GGA-PBEsol run on In2AlF6 (space group C2/m) finished: density of states within about 0.4 eV of the Fermi energy = 0.060 states/eV per atom
r²SCAN run on Sc4SeS3 (space group Cmmm), Cl_S center (site 1 of 2), 1 out of 12 finished: substitutional energy = 2.09 eV